Simulation summary

r2SCAN+rVV10 gives a (001)-oriented surface of Hf3NiGe2 (hafnium nickel germanide) in Pnma (film thickness 10.2 Å) a DOS near E_F (about ±0.2 eV) of 0.612 states/eV per atom.